crystal, symmetry, case, method, remark, result
zinc blende Ge0.5Si0.5, -, "substitutional manganese impurity at the silicon site, BTE-RTA, 300 K, ordered host, q = 0, spin moment 3 μB per defect, n_def = 1 × 10²⁰ cm⁻³", PBEsol (partly with r²SCAN force constants) + T-matrix and Boltzmann transport, "the same calculation in r2SCAN missed its lab check; leaves out scattering by the defect's spin or reorientation; rough, as its electronic state depends on the k-points; the real, disordered material conducts heat much less well", vibrational frequency below which modes carry 50% of the phonon heat flux 2.4 THz; cutoff phonon mean free path for 50% accumulation of κ_lat 92 nm
"InGaZnO4 (amorphous, low density, 5.24 g/cm³)", -, "O atom (bonded to 2 In and 1 Ga at 1.82 to 2.15 Å), non-defective cell, melt-quench realization 5", r²SCAN with semicore states, such values missed their lab check; a learned potential made the glass, oxygen-17 quadrupolar coupling C_Q 4.08 MHz
the transition state of the gas-phase reaction SiCl3(CH2CH2CH3) + Si(NH2)(OSiH3)3 → SiCl2(NH2)(CH2CH2CH3) + SiCl(OSiH3)3, -, "singlet path, step 2 of 2; second reactant: a molecular model of an amino group on oxide; surface modeled: silicon oxynitride", ωB97X-D3(BJ), -, absolute value of the imaginary frequency 107 cm^-1; sum of Hirshfeld charges on the atoms of the first reactant -0.01 e
"magnesium- and zirconium-codoped wurtzite Al0.75Sc0.25N, with 4.17% and 4.17% of cation sites occupied, respectively", -, "σ = 0, single SQS configuration, Al32Sc12Zr2Mg2N48", HSE06, the same calculation in r2SCAN+rVV10 missed its lab check, electromechanical coupling coefficient k_t² 19.1 %
dissociative attachment process e + ReO2Cl2 → Cl + ReO2Cl⁻ in the gas phase, -, -, r²SCAN-D4//ωB97X-D3(BJ), not checked against measurements, thermodynamic energy threshold E_thr at 0 K 1.11 eV
CH3N(CH2)CH2C(CH2)O(a) → CH2N(CH2)CH2C(CH2)O(a) + H(a) on the Cu(111) facet, -, -, rev-vdW-DF2, this method missed its lab check, transition-state energy relative to the adsorbed reactant 0.94 eV
W(110) with adsorbed CH3OH, -, -, optB88-vdW//rev-vdW-DF2, the same calculation in rev-vdW-DF2 missed its lab check, "E_ads (negative if bound) -0.92 eV; E_form (ref. CH4(g), H2O(g), H2(g)) 0.23 eV"
the gas-phase ion-pair formation e⁻ + GaMe(NH2)2 → Ga(NH2)2⁺ + CH3⁻ + e⁻, -, -, CCSD(T)//ωB97X-D3(BJ), not checked against measurements, thermodynamic energy threshold E_thr at 0 K 9.99 eV
a-InGaZnO (In:Ga:Zn = 1:1:4), -, "O atom (neighbours Zn at 2.08 Å (which has 4 O), Zn at 2.12 Å (5 O), In at 2.15 Å (6 O), In at 2.18 Å (6 O)), defect-free, melt-quenched sample 2, broadened by 1 eV, energy scale aligned to the experimental peak of ZnO", r²SCAN with half a core hole, such values missed their lab check; a learned potential made the glass, "O K-edge absorption threshold (taken at a cross-section of 0.25 Mb) 531.28 eV; normalized first moment of the O K-edge XAS spectrum over 528–548 eV 538.37 eV; X-ray absorption peak energy Ep (O K edge, 1st of 3 peaks) 533.5 eV; energy of the 2nd of 3 maxima in the oxygen K-edge X-ray absorption spectrum 537.0 eV; O K-edge absorption peak energy (3rd of 3 peaks) 539.9 eV"
aluminum nitride (AlN), -, "nitrogen self-interstitial, charge 0, spin 1/2, about Cs symmetry, nucleus: N with 4 Al at 1.86 to 1.91 Å, 2.8 Å from the atom with the most spin, mean of 2 alike", HSE06, -, nitrogen-14 hyperfine interaction tensor eigenvalue closest to zero 1.96 MHz; principal component of A(¹⁴N) with the second-largest magnitude 1.98 MHz; A(¹⁴N) principal value (largest in magnitude) 4.82 MHz; core-polarization contribution to the ¹⁴N isotropic hyperfine coupling constant -0.75 MHz
the gas-phase reaction TiCp2(NMe2)2 → TiCp2H(NMe2) + MeN=CH2, -, -, transition-state theory on CCSD(T)//PBE0-D3(BJ), not checked against measurements, log10[k∞(200 °C)/s⁻¹] -9.8; log10[k∞(300 °C)/s⁻¹] -5.9; log10[k∞(400 °C)/s⁻¹] -3.1
non-crystalline Si3N4 with 4.3 surface NH2 and 4.3 surface NH per square nanometer, -, "reaction [C4H11O3Si]* + Mo(CO)6 → [C4H11O3Si]Mo(CO)5* + CO at a full inhibitor layer of butyltrihydroxysilane (bound by Si(nBu)(OH)3 + NH2* → SiC4H11O3* + NH3; 3.4 per nm²), less one molecule per cell,, 1.16 nm² surface unit cell, gas-phase pressure of 10 Pa", transition-state theory on HSE06-D3(BJ)//r²SCAN+rVV10, not checked against measurements; an unconfirmed saddle; its edge-sharing tetrahedra may be unusually reactive; one patch of a glass that a learned potential made; the reference layer relaxed to a lower form; the separated products may be too high; the slab has a lower form; with estimated vibrations, "log10 of the site-normalized net reaction rate in s⁻¹ at 150 °C, with competing channels neglected -9.6; log10 of the site-normalized net reaction rate in s⁻¹ at 250 °C, with competing channels neglected -7.9; log10 of the site-normalized net reaction rate in s⁻¹ at 350 °C, with competing channels neglected -6.8"
gaseous InH2Ph, -, name: dihydrido(phenyl)indium, binary-encounter-Bethe (BEB) theory on Hartree-Fock orbitals with an ωB97M-V threshold, not checked against measurements, electron collisional ionisation rate coefficient in a Maxwellian plasma with kT_e = 2 eV 6.5e-16 m³/s; electron collisional ionisation rate coefficient in a Maxwellian plasma with kT_e = 3 eV 4.6e-15 m³/s; electron collisional ionisation rate coefficient in a Maxwellian plasma with kT_e = 5 eV 2.7e-14 m³/s; electron collisional ionisation rate coefficient in a Maxwellian plasma with kT_e = 10 eV 1.3e-13 m³/s
O monovacancy near the interface of ZnO(11-20) capped with amorphous Al2O3, -, "5.3 Å into the amorphous Al2O3 from interface 1, total charge +1, reaction: H in the O vacancy → the vacancy + H on a nearby anion", HSE06 + transition-state theory with a kT/h prefactor, one path at one site in one model; not checked against measurements, log10(kf/s⁻¹) with zero-point energy correction at 125 °C -24.3; log10(kf/s⁻¹) with zero-point energy correction at 400 °C -8.9
CaPtGe, Pnma, "r2SCAN structure, axes b < a < c", r²SCAN + Boltzmann transport with a constant relaxation time, this method missed its lab check on Hall coefficients for a constant mean free path; a component's sign depends on the scattering that is assumed, "ordinary RH at 295 K (H ∥ a, low-field limit, negative if electron-like) 5.71 ×10⁻¹⁰ m³/C; ordinary RH (B ∥ b, B → 0, 295 K) -1.07 ×10⁻¹⁰ m³/C; ordinary part of the weak-field Hall coefficient at 295 K for H//c (RH < 0 if electron-like) 0.097 ×10⁻¹⁰ m³/C; ordinary ⟨RH⟩ (295 K, B → 0, orientation average) 1.58 ×10⁻¹⁰ m³/C"
"Si(100)-p(2×2) (clean, buckled dimers)", -, "C atom (bonded to 2 O and C, and to Si of the surface) of intact adsorbed EtCOOH, 0.85 nm⁻² coverage", r²SCAN on r²SCAN+rVV10 geometries, -, "Bader charge on C in the ground state 0.54 e; Bader charge on C in the core-hole state, including the charge of the hole -0.25 e; Bader electrons gained by the adsorbate upon core-hole creation (overestimates the charge transfer) 0.47"
a free-standing (001) film of 4 cation layers cut from α-PbO2-type (Pbcn) TiO2, -, "indexed on a 4.5 × 5.5 × 4.9 Å cell, bare", r²SCAN on r²SCAN+rVV10 geometries, not checked against measurements, γ_surf (mean of both faces) 1.28 J m-2; absolute vacuum-level difference between the two surfaces 0.00 eV
"Si-doped InAs (F-43m, 6.6×10²⁰ cm⁻³, 3.7% of In sites substituted)", -, "periodically repeated neutral impurity, at the pure host's r2SCAN+rVV10 lattice constants, SOC not included", r²SCAN, not checked against measurements, calculated energy gap of the pure host crystal 0.128 eV
trimethylsilylated α-cristobalite SiO2(101) with 2.4 OSiMe3 and 2.4 OH per nm², -, "etch step (*O)Si(CH3)3 + H2O(g) → *OH + Si(CH3)3(OH)(g) (H2O breaking the last Si-O back bond), cell area 1.63 nm²", r²SCAN+rVV10, -, Bader charge of the reacting Si atom in the activated complex 3.02 e; Bader charge of the reacting H atom in the activated complex 0.64 e
isolated system of one neutral rhenium atom and one neutral bismuth atom, -, "lowest potential curve found, separated-atom asymptote set to zero", scalar-relativistic Hartree-Fock, not checked against measurements, V(r = 0.45 Å) 8153.6 eV; V(r = 0.5 Å) 5652.3 eV; V(r = 0.6 Å) 2940.5 eV; V(r = 0.7 Å) 1650.7 eV; V(r = 0.8 Å) 970.0 eV; V(r = 0.9 Å) 592.2 eV
fault with a rigid-body translation of about [0.34 -0.32 0.29] originating from a 1/2[1 -1 1] antiphase domain boundary on (1 2 1) in CsCl-structure IrAl, -, -, r²SCAN + Landauer transport, this method missed its lab check on pure metals' clean boundaries; it slid to another displacement vector as it relaxed, Sharvin-corrected specific resistance 6.03 fΩ m²; electron reflection coefficient R (mean) 65.3 %; Landauer–Büttiker conductance per unit area 0.1082 ×10¹⁵ S/m²
bare alpha-Al2O3(0001), -, "top Al atom (originally bonded to 3 O) carrying 2 Me2amd (the surface has 2 H on its O atoms; Me2amd = N,N'-dimethylacetamidinate), cell area 1.37 nm²", r²SCAN+rVV10, -, net Bader charge on the Al atom 2.57 e; total Bader charge on the ligands -1.65 e; outward relaxation of the Al atom 1.08 Å; shortest Al–surface bond length 1.79 Å; number of remaining Al–surface bonds 3
"aqueous conversion of [Mn(C2H7NO)(H2O)4]²⁺ (octahedral, sextet, ligand bound by 1 alcohol OH and 1 amine N, protonated at coordinated alcohol O) to [Mn(C2H7NO)(H2O)5]²⁺ (octahedral, sextet, ligand bound by 1 amine N, protonated at alcohol O)", -, "balanced by liquid water; ligand, in any protonation state: ethanolamine", r²SCAN-D4/SMD//B3LYP-D4 with no outer waters, not checked against measurements, standard Gibbs free energy change at 25 °C 12.9 kJ mol⁻¹
N vacancy close to the GaN(1-100)/SiO2 interface, -, "in GaN, 1.8 Å from interface 2, bonded to 4 Ga atoms", HSE06, one site in one model; a metastable level; this method missed its lab check, thermodynamic charge transition level ε(0/-1) referenced to the GaN valence band maximum 3.13 eV; (0/-1) charge transition level below the CBM of GaN 0.08 eV; (0/-1) charge transition level above the VBM of amorphous SiO2 4.41 eV; (0/-1) charge transition level below the CBM of amorphous SiO2 3.07 eV
clean C54-TiSi2(001), -, "Cl atom (bonded to Zr, and to Ti of the surface; Cl-Zr 2.77 Å, Cl-surface Ti 2.64 Å; one of 2 alike) of intact adsorbed ZrCl4, 0.64 nm⁻² coverage", PBEsol ΔSCF on r²SCAN+rVV10 geometries, "not checked against measurements; the thin slab distorts; the surface is metastable, as it has a lower form; partly dissociated, with a bond stretched by over 18%", ΔBE(Cl 2p3/2) vs. Cl bonded to Zr in ZrCl4(g) (adsorbate-free surface work function Φ added) -3.45 eV
reaction of SiHCl3 with Si2H6 to form SiH3SiCl3 and SiH4 in the gas phase, -, -, ωB97X-D3(BJ), -, "reacting Si-H bond length in reactant 1 1.47 Å; MBO(Si–H) for the reacting bond in the first reactant 0.94; net charge on the Si atom in reactant 1 by Hirshfeld partitioning 0.35 e; interatomic distance of the second reactant's Si–Si bond involved in the reaction 2.33 Å; Si-Si Mayer bond order (reacting bond, second reactant) 0.95; Hirshfeld charge q(Si) at the reaction centre of the second reactant 0.2 e"
"Al/F co-substituted tetragonal HfO2 of space group P42/nmc, with Al on 3.12% of cation sites and F on 1.56% of anion sites", -, "σ = 0, single SQS configuration, Hf31AlO63F", r²SCAN+rVV10, "not checked against measurements; the tetragonal cell is distorted, and is tetragonal only on average; the atoms moved further after the cell was relaxed, which leaves some stress", shortest pseudocubic lattice parameter 5.043 Å; bpc (apc ≤ bpc ≤ cpc) 5.043 Å; longest cell edge in the pseudocubic setting 5.181 Å
polar orthorhombic (Pca21) HfO2 with Ca on 3.12% of the cation sites and compensating vacancies on 1.56% of the O sites, -, "(001) film at 0% biaxial strain, one quasi-random Hf31CaO63 cell, lowest unconstrained path found for polarization reversal in 32 formula units", PBEsol, not checked against measurements; the path passes a structure below both polar states, ferroelectric switching energy barrier 32.1 meV per formula unit
bare Ru(0001), -, "surface Ru atom (bonded to 9 Ru, and to 2 C of the adsorbate; 0.1 Å below the adsorbate-free surface's top heavy atom; one of 3 alike) beside the adsorbed product of the step C5H5* → C5H4* + H* (earlier: Cp is adsorbed alone), coverage 0.99 per nm²", r²SCAN on r²SCAN+rVV10 geometries, the product may have lower forms, "Bader charge on Ru in the ground state 0.14 e; Bader charge on Ru in the core-hole state, including the charge of the hole -0.19 e; full span of initial-state Ru 3d5/2 XPS shifts within the set of like atoms (highest − lowest) 0.13 eV"
inward diffusion of O at the Al-terminated Al3Ti(110) surface, -, "the most weakly bound atom of an adsorbed layer of 10.0 O atoms/nm² (7 per cell), with the others left on the surface, from its most stable site up to 2.15 Å deep to that 2.15 to 5 Å deep", BEEF-vdW + harmonic transition-state theory on rescaled rev-vdW-DF2 geometries and vibrations, "not checked against measurements; the layer reconstructs the surface, and other reconstructions may be lower; metastable, as a structure with another adatom moved lies lower; rough, as the saddle is mainly a motion of other atoms", common logarithm of the first-order rate constant (s⁻¹) at 200 °C -3.3; common logarithm of the first-order rate constant (s⁻¹) at 300 °C -0.4; common logarithm of the first-order rate constant (s⁻¹) at 400 °C 1.6
Cl-terminated (-111) surface of monoclinic HfO2 with 9.2 Cl atoms per nm², -, "reaction Hf* + Cl* + Htfac(g) → Hf(tfac)* + HCl(g) (tfac = trifluoroacetylacetonate) at a top Hf atom (originally bonded to 4 O and 3 Cl), cell area 1.31 nm²", HSE06-D3(BJ)//r²SCAN+rVV10, not checked against measurements; includes the strain of a crowded layer; may include a rearrangement of the surface, ΔE of ligand uptake -0.79 eV
a-InGaZnO (In:Ga:Zn = 4:1:1), -, "O atom (bonded to 3 In and 1 Ga; 3.04 Å from the defect) at interstitial H (charge -1; as a hydroxyl; nearest metals Zn at 2.5 Å, In at 2.8 Å, In at 2.8 Å, Ga at 3.0 Å and Ga at 3.1 Å)", HSE06 on r²SCAN geometries, "such values missed their lab check; a learned potential made the glass; it may ionize in a larger cell; metals trap two of the electrons, and in HSE06 such forms are almost never as stable as charge +1", oxygen-17 quadrupolar coupling C_Q -2.07 MHz